Simulation summary

- tetragonal Al5 Co1 Nb1 Ru5 (I-4m2), 3 GPa: r2SCAN calculated VBM–CBM gap 0.00 eV